Within HSE06 on r2SCAN geometries, an O atom (bonded to 1 In, 1 Ga and 1 Zn; 3.39 Å from the defect) at interstitial H (charge +1; as a hydroxyl; nearest metals Ga at 2.3 Å, In at 2.5 Å, In at 2.8 Å, In at 3.1 Å and Zn at 3.2 Å) in amorphous InGaZnO4 (cooled at 3 K/ps) (remark: such values missed their lab check; a learned potential made the glass) is found to have a ¹⁷O quadrupole coupling constant (C_Q) of -4.90 MHz.